Simulation summary

## tetragonal LiO<sub>2</sub>Y [P4/nmm, tetragonal]
DFT (r2SCAN) results
calculated direct band gap: 1.958 eV

## trigonal BeCd<sub>2</sub>MgTe<sub>4</sub> [P3m1, trigonal], at the lattice parameters of MgBeZn<sub>2</sub>Te<sub>4</sub>
hybrid DFT (HSE06) results
calculated direct band gap: 2.348 eV
hole eff. mass (directional harmonic avg.): 0.384 m₀